Computed values

At the DFT-PBEsol level, Pd diffusion along the coincidence interface of Ir(111) with Ti-terminated TiN(111) (matched at 16:13 surface cells, rotated by 13.9°, TiN strained by 0.8% and 0.8%) (remark: the same calculation in r2SCAN missed its lab check; an idealized interface) shows an energy of the substitutional Pd above the most stable state of Pd there of 0.00 eV.